HSE06 hybrid DFT gives the (110) face of PdIrTe3 (Cmc2_1, no. 36) (film thickness 8.0 Å) a computed band gap of 0.00 eV.
HSE06 hybrid DFT predicts that Sr2Zr2Sb2OF2 (I4/mmm) has a computed band gap of 0.00 eV.
MS-B86bl predicts that the (010) face of strontium zirconate (C2/c, no. 15) (film thickness 10.0 Å) has a computed band gap of 2.72 eV.
TPSS gives Cu4Zn2SiGeS4Te4 (Amm2, no. 38) a computed band gap of 0.00 eV.